Calculated properties

formula  theory  remark  result
amorphous molybdenum-tungsten-boron-nitrogen (37 at.% Mo, 13 at.% W, 40 at.% B and 10 at.% N)  r2SCAN  a learned potential made the glass  harmonic heat capacity (500 K) 0.340 J/(g K); harmonic heat capacity (600 K) 0.352 J/(g K)
amorphous Si76B24 oxynitride with 40% N  r2SCAN+rVV10  a learned potential made the glass  harmonic heat capacity (100 K) 0.223 J/(g K); harmonic heat capacity (150 K) 0.376 J/(g K); harmonic heat capacity (200 K) 0.514 J/(g K); harmonic heat capacity (250 K) 0.635 J/(g K); harmonic heat capacity (300 K) 0.739 J/(g K); harmonic heat capacity (400 K) 0.900 J/(g K)
amorphous germanium-sulfur (49 at.% Ge and 51 at.% S)  r2SCAN+rVV10  a learned potential made the glass  harmonic heat capacity (100 K) 0.272 J/(g K); harmonic heat capacity (150 K) 0.351 J/(g K); harmonic heat capacity (200 K) 0.396 J/(g K); harmonic heat capacity (250 K) 0.422 J/(g K); harmonic heat capacity (300 K) 0.438 J/(g K); harmonic heat capacity (400 K) 0.455 J/(g K)
amorphous Zr95La5 oxynitride with 20% N  r2SCAN+rVV10  a learned potential made the glass  harmonic heat capacity (100 K) 0.171 J/(g K); harmonic heat capacity (150 K) 0.268 J/(g K); harmonic heat capacity (200 K) 0.343 J/(g K); harmonic heat capacity (250 K) 0.398 J/(g K); harmonic heat capacity (300 K) 0.438 J/(g K); harmonic heat capacity (400 K) 0.487 J/(g K)
amorphous Ge7S55Te38  r2SCAN+rVV10  a learned potential made the glass  harmonic heat capacity (500 K) 0.340 J/(g K); harmonic heat capacity (600 K) 0.343 J/(g K)
amorphous tungsten-tantalum-silicon-phosphorus (52 at.% W, 26 at.% Ta, 15 at.% Si and 7 at.% P)  r2SCAN  a learned potential made the glass  harmonic heat capacity (500 K) 0.162 J/(g K); harmonic heat capacity (600 K) 0.164 J/(g K)
amorphous Si-Sr-Al-O (cation ratio Si:Sr:Al = 50:27:23)  r2SCAN+rVV10  a learned potential made the glass  harmonic heat capacity (500 K) 0.769 J/(g K); harmonic heat capacity (600 K) 0.810 J/(g K)
amorphous Si$_{26.2}$Ca$_{13.5}$O$_{48.8}$N$_{11.4}$  r2SCAN+rVV10  a learned potential made the glass  harmonic heat capacity (100 K) 0.268 J/(g K); harmonic heat capacity (150 K) 0.421 J/(g K); harmonic heat capacity (200 K) 0.543 J/(g K); harmonic heat capacity (250 K) 0.642 J/(g K); harmonic heat capacity (300 K) 0.723 J/(g K); harmonic heat capacity (400 K) 0.841 J/(g K)
amorphous Sb25Ge10Se55S10  r2SCAN+rVV10  a learned potential made the glass  harmonic heat capacity (100 K) 0.209 J/(g K); harmonic heat capacity (150 K) 0.247 J/(g K); harmonic heat capacity (200 K) 0.265 J/(g K); harmonic heat capacity (250 K) 0.275 J/(g K); harmonic heat capacity (300 K) 0.281 J/(g K); harmonic heat capacity (400 K) 0.287 J/(g K)
amorphous In-Si-W-O (cation ratio In:Si:W = 73:14:13)  r2SCAN+rVV10  a learned potential made the glass  harmonic heat capacity (500 K) 0.436 J/(g K); harmonic heat capacity (600 K) 0.451 J/(g K)
amorphous Zn44In30Ga26 oxide  r2SCAN+rVV10  a learned potential made the glass  harmonic heat capacity (500 K) 0.507 J/(g K); harmonic heat capacity (600 K) 0.522 J/(g K)
amorphous nickel-zirconium-phosphorus (48 at.% Ni, 27 at.% Zr and 25 at.% P)  r2SCAN  a learned potential made the glass  harmonic heat capacity (500 K) 0.397 J/(g K); harmonic heat capacity (600 K) 0.402 J/(g K)
amorphous Si71Ba19P10 oxide  r2SCAN+rVV10  a learned potential made the glass  harmonic heat capacity (100 K) 0.236 J/(g K); harmonic heat capacity (150 K) 0.343 J/(g K); harmonic heat capacity (200 K) 0.432 J/(g K); harmonic heat capacity (250 K) 0.506 J/(g K); harmonic heat capacity (300 K) 0.568 J/(g K); harmonic heat capacity (400 K) 0.662 J/(g K)
amorphous Zn-Ga-O (cation ratio Zn:Ga = 64:36)  r2SCAN+rVV10  a learned potential made the glass  harmonic heat capacity (100 K) 0.229 J/(g K); harmonic heat capacity (150 K) 0.326 J/(g K); harmonic heat capacity (200 K) 0.400 J/(g K); harmonic heat capacity (250 K) 0.455 J/(g K); harmonic heat capacity (300 K) 0.495 J/(g K); harmonic heat capacity (400 K) 0.545 J/(g K)
amorphous germanium-tellurium-selenium (19 at.% Ge, 47 at.% Te and 34 at.% Se)  r2SCAN+rVV10  a learned potential made the glass  harmonic heat capacity (500 K) 0.244 J/(g K); harmonic heat capacity (600 K) 0.245 J/(g K)
amorphous Hf-La-O (cation ratio Hf:La = 56:44)  r2SCAN+rVV10  a learned potential made the glass  harmonic heat capacity (100 K) 0.138 J/(g K); harmonic heat capacity (150 K) 0.196 J/(g K); harmonic heat capacity (200 K) 0.239 J/(g K); harmonic heat capacity (250 K) 0.270 J/(g K); harmonic heat capacity (300 K) 0.292 J/(g K); harmonic heat capacity (400 K) 0.319 J/(g K)
amorphous iron-cobalt-tantalum (55 at.% Fe, 34 at.% Co and 11 at.% Ta)  r2SCAN  a learned potential made the glass; some cells are partly ordered  harmonic heat capacity (100 K) 0.198 J/(g K); harmonic heat capacity (150 K) 0.264 J/(g K); harmonic heat capacity (200 K) 0.297 J/(g K); harmonic heat capacity (250 K) 0.315 J/(g K); harmonic heat capacity (300 K) 0.325 J/(g K); harmonic heat capacity (400 K) 0.336 J/(g K)
amorphous B-doped SiO$_2$ (14 cation % B)  r2SCAN+rVV10  a learned potential made the glass  harmonic heat capacity (500 K) 0.992 J/(g K); harmonic heat capacity (600 K) 1.06 J/(g K)
amorphous B-Si-O (cation ratio B:Si = 52:48)  r2SCAN+rVV10  a learned potential made the glass  harmonic heat capacity (500 K) 1.08 J/(g K); harmonic heat capacity (600 K) 1.16 J/(g K)
amorphous Ge26Se52Te22  r2SCAN+rVV10  a learned potential made the glass  harmonic heat capacity (100 K) 0.199 J/(g K); harmonic heat capacity (150 K) 0.236 J/(g K); harmonic heat capacity (200 K) 0.254 J/(g K); harmonic heat capacity (250 K) 0.263 J/(g K); harmonic heat capacity (300 K) 0.269 J/(g K); harmonic heat capacity (400 K) 0.275 J/(g K)
amorphous germanium-tellurium-selenium (33 at.% Ge, 39 at.% Te and 28 at.% Se)  r2SCAN+rVV10  a learned potential made the glass  harmonic heat capacity (500 K) 0.256 J/(g K); harmonic heat capacity (600 K) 0.257 J/(g K)
amorphous Al$_{23.6}$Zr$_{10.9}$Hf$_{7.6}$O$_{29}$N$_{29}$  r2SCAN+rVV10  a learned potential made the glass  harmonic heat capacity (100 K) 0.153 J/(g K); harmonic heat capacity (150 K) 0.249 J/(g K); harmonic heat capacity (200 K) 0.331 J/(g K); harmonic heat capacity (250 K) 0.396 J/(g K); harmonic heat capacity (300 K) 0.447 J/(g K); harmonic heat capacity (400 K) 0.515 J/(g K)
amorphous In74Hf26 oxide  r2SCAN+rVV10  a learned potential made the glass  harmonic heat capacity (100 K) 0.148 J/(g K); harmonic heat capacity (150 K) 0.215 J/(g K); harmonic heat capacity (200 K) 0.265 J/(g K); harmonic heat capacity (250 K) 0.302 J/(g K); harmonic heat capacity (300 K) 0.328 J/(g K); harmonic heat capacity (400 K) 0.361 J/(g K)
amorphous gallium-germanium-antimony-selenium (6 at.% Ga, 25 at.% Ge, 14 at.% Sb and 55 at.% Se)  r2SCAN+rVV10  a learned potential made the glass  harmonic heat capacity (500 K) 0.296 J/(g K); harmonic heat capacity (600 K) 0.298 J/(g K)
amorphous gallium-germanium-selenium (5 at.% Ga, 23 at.% Ge and 72 at.% Se)  r2SCAN+rVV10  a learned potential made the glass  harmonic heat capacity (100 K) 0.218 J/(g K); harmonic heat capacity (150 K) 0.263 J/(g K); harmonic heat capacity (200 K) 0.286 J/(g K); harmonic heat capacity (250 K) 0.298 J/(g K); harmonic heat capacity (300 K) 0.305 J/(g K); harmonic heat capacity (400 K) 0.313 J/(g K)
amorphous Y-doped HfO$_2$ (11 cation % Y)  r2SCAN+rVV10  a learned potential made the glass  harmonic heat capacity (100 K) 0.119 J/(g K); harmonic heat capacity (150 K) 0.176 J/(g K); harmonic heat capacity (200 K) 0.222 J/(g K); harmonic heat capacity (250 K) 0.256 J/(g K); harmonic heat capacity (300 K) 0.280 J/(g K); harmonic heat capacity (400 K) 0.311 J/(g K)
amorphous cobalt-silicon-boron (67 at.% Co, 9 at.% Si and 24 at.% B)  r2SCAN  a learned potential made the glass  harmonic heat capacity (100 K) 0.218 J/(g K); harmonic heat capacity (150 K) 0.323 J/(g K); harmonic heat capacity (200 K) 0.391 J/(g K); harmonic heat capacity (250 K) 0.436 J/(g K); harmonic heat capacity (300 K) 0.466 J/(g K); harmonic heat capacity (400 K) 0.502 J/(g K)
amorphous In-Hf-O (cation ratio In:Hf = 70:30)  r2SCAN+rVV10  a learned potential made the glass  harmonic heat capacity (500 K) 0.375 J/(g K); harmonic heat capacity (600 K) 0.385 J/(g K)
amorphous Si$_{33.4}$Ca$_{4.1}$O$_{45.6}$N$_{16.9}$  r2SCAN+rVV10  a learned potential made the glass  harmonic heat capacity (500 K) 0.948 J/(g K); harmonic heat capacity (600 K) 1.01 J/(g K)
amorphous germanium-phosphorus-tellurium-selenium (30 at.% Ge, 10 at.% P, 43 at.% Te and 17 at.% Se)  r2SCAN+rVV10  a learned potential made the glass  harmonic heat capacity (100 K) 0.193 J/(g K); harmonic heat capacity (150 K) 0.225 J/(g K); harmonic heat capacity (200 K) 0.241 J/(g K); harmonic heat capacity (250 K) 0.250 J/(g K); harmonic heat capacity (300 K) 0.255 J/(g K); harmonic heat capacity (400 K) 0.260 J/(g K)
amorphous Ta-Nb-La-O (cation ratio Ta:Nb:La = 62:24:14)  r2SCAN+rVV10  a learned potential made the glass  harmonic heat capacity (100 K) 0.144 J/(g K); harmonic heat capacity (150 K) 0.210 J/(g K); harmonic heat capacity (200 K) 0.260 J/(g K); harmonic heat capacity (250 K) 0.298 J/(g K); harmonic heat capacity (300 K) 0.327 J/(g K); harmonic heat capacity (400 K) 0.364 J/(g K)
amorphous Al83Hf17 oxynitride with 28% N  r2SCAN+rVV10  a learned potential made the glass  harmonic heat capacity (100 K) 0.160 J/(g K); harmonic heat capacity (150 K) 0.275 J/(g K); harmonic heat capacity (200 K) 0.378 J/(g K); harmonic heat capacity (250 K) 0.463 J/(g K); harmonic heat capacity (300 K) 0.529 J/(g K); harmonic heat capacity (400 K) 0.620 J/(g K)